DFT results

Compound; System; Method; Remark; Result
the reaction SiHCl3* → SiHCl2* + Cl* on Rh(111); -; r2SCAN+rVV10//rev-vdW-DF2; "the same calculation in rev-vdW-DF2 missed its lab check; it probably has a faster way to split; the slab's lower magnetic state isn't used"; "energy barrier for the surface reaction from the adsorbed initial state 0.24 eV; ETS relative to the gas-phase reactant -0.53 eV"
clean C54 TiSi2(001) surface; "surface Ti atom (bonded to H and 8 Si; 0.1 Å above the adsorbate-free surface's top heavy atom) beside intact adsorbed SiH4, surface coverage 0.64 nm⁻²"; r2SCAN ΔSCF on r2SCAN+rVV10 geometries; "its lab check passed, but had no case like this; the thin slab distorts; the surface is metastable, as it has a lower form"; "Ti 2p3/2 chemical shift referenced to the substrate's own Ti 2p3/2 line 0.59 eV; initial-state contribution to the Ti 2p3/2 core-level shift relative to the substrate peak 0.91 eV; final-state component of the Ti 2p3/2 CLS (referenced to the substrate line) -0.32 eV"
gaseous Mo(MeCp)(CO); name: carbonyl(methylcyclopentadienyl)molybdenum; PBE0-D3(BJ)//ωB97X-D3(BJ); a ground state's spin is unsure; "vertical ionization energy 6.47 eV; adiabatic IP 6.24 eV"
N on O's site in amorphous In-Ga-Zn oxide (In:Ga:Zn = 10:1:1); at an O site originally bonded to In at 2.01 Å, In at 2.12 Å, In at 2.14 Å; DD-PBE0; "a learned potential made the glass; not checked against measurements, and a related check on crystals missed; one site in one model"; "energy change on filling the oxygen vacancy from ½N2 (charge 0 before and -1 after, Fermi level at the conduction band edge, negative if favourable) 1.51 eV; energy change on filling the oxygen vacancy from ½N2 (charge +2 before and -1 after, Fermi level at the conduction band edge, negative if favourable) 0.62 eV"
wurtzite-type GaN with yttrium substituted on 8.33% of the cation sites; (0001) film, +3% epitaxial strain, one Ga44Y4N48 SQS supercell; r2SCAN+rVV10; -; "effective coordination number (ECN) of Ga 4.0; average first-shell bond length of Ga 1.980 Å; effective coordination number (ECN) of Y 4.1; average first-shell bond length of Y 2.240 Å; effective coordination number (ECN) of N 3.9; average first-shell bond length of N 1.989 Å"
amorphous Si3N4 film surface with NH2 and NH site densities of 4.3 and 4.3 nm⁻², respectively; "reaction N-H* + Ru(EtCp)2 → N-Ru(EtCp)* + EtCpH (Ru(EtCp)2 = bis(ethylcyclopentadienyl)ruthenium) at a full inhibitor layer of dichlorodimethylsilane (bound by SiMe2Cl2 + H* → SiC2H6Cl* + HCl; 2.6 per nm²), A = 1.16 nm² per cell"; r2SCAN+rVV10; "not checked against measurements; its edge-sharing tetrahedra may be unusually reactive; one patch of a glass that a learned potential made; the separated products may be too high; the slab has a lower form"; overall energy change of reaction from isolated reactants to isolated products 2.20 eV
a-Al2O3 with a surface OH coverage of 7.2 per nm²; "reaction Ru(tmm)(CO)3 → Ru(tmm)(CO)2* + CO (Ru(tmm)(CO)3 = tricarbonyl(trimethylenemethane)ruthenium) at a full inhibitor layer of aniline (bound by aniline + OH* → C6H6N* + H2O; 4.5 per nm²), 1.11 nm² slab cell, gas phase at 10 Pa"; transition-state theory on rev-vdW-DF2//r2SCAN+rVV10; "not checked against measurements; a surface atom is drawn up, over an unknown barrier; from a constrained structure, not a true saddle; one patch of a glass that a learned potential made; the slab has a lower form; with estimated vibrations"; "Arrhenius activation energy Ea with the adsorbed state as initial state, T = 250 °C 6.58 eV; log10 of the surface reaction rate constant relative to the adsorbed state, k in s⁻¹, T = 250 °C -50.0; decadic logarithm of the reaction probability per incident molecule at 250 °C -64.6"
rock-salt MgO with 2 Be for Mg in 16 formula units; one quasi-random cell, (001) film clamped to the lattice of NbN, space group P1, pseudocubic axes a ≤ b, single domain at 0 K and fixed strain; LDA; "not checked against measurements; r2SCAN+rVV10 misses the rise in permittivity seen in real (Be,Mg)O films"; "out-of-plane dielectric constant between fields of ±1 MV/cm 7.69; out-of-plane polarization change ΔP⊥ under a field of 1 MV/cm applied in the stiffer sense 0.59 μC/cm²; dielectric energy storage density under 1 MV/cm perpendicular to the film for the stiffer field sign 0.29 J/cm³"